Calculated properties

Task: estimate the r2SCAN meta-GGA result for a complex of a Li-on-Al substitution and a vacant N site (Li_Al–Va_N) in 2H-aluminium nitride (defect charge of -1) (remark: such values missed their lab check, which had only other elements).
Answer: mean initial-state Al 2p binding energy shift of 3 atoms at 2.4 Å from the defect centre, relative to the pristine crystal 0.15 eV, mean initial-state Al 2p binding energy shift of 4 atoms at 3.2 Å from the defect centre, relative to the pristine crystal -0.76 eV, mean initial-state Al 2p binding energy shift of 2 atoms at 3.6 Å from the defect centre, relative to the pristine crystal -0.74 eV and mean initial-state Al 2p binding energy shift of 2 atoms at 3.8 Å from the defect centre, relative to the pristine crystal -0.79 eV

Task: estimate the r2SCAN meta-GGA result for a complex of a Ga-on-Al substitution and a Zn-on-Al substitution (Ga_Al–Zn_Al) in corundum (aluminium oxide) (defect charge of -1) (remark: such values missed their lab check, which had only other elements).
Answer: Al 2p E_B(defective) − E_B(pristine) in the initial-state picture for an atom 2.7 Å from the defect centre -0.48 eV, Al 2p E_B(defective) − E_B(pristine) in the initial-state picture for an atom 2.8 Å from the defect centre -0.65 eV and mean initial-state Al 2p binding energy shift of 2 atoms at 3.6 Å from the defect centre, relative to the pristine crystal -0.46 eV